r²SCAN, of the electrons alone predicts that triclinic Ti₂O₃(C₂O₄) (space group P-1) has a birefringence of 0.372 and a n of 2.141.
DFT-HSE06 gives monoclinic BaSb₂O₄ (space group P2₁/m) a calculated energy gap of 4.14 eV.